With LDA, we obtain for W substituting for Pu in PuZn2 (Fd-3m) (1 in 8) an electronic density of states near the Fermi level (within about 0.4 eV) of 1.670 states/eV per atom, a spin polarization near EF of 63.93 %, a total magnetic moment per cell of 35.86 μB and a largest single-site spin moment (m_max) of 5.097 μB.
Calculations on neutral interstitial indium in tetragonal ZrPdIn2 (P4/mmm, no. 123) (32-atom cell, μi = μi(pure element)) with PET-OMat-S (machine-learned potential) yield an E_form of 4.21 eV.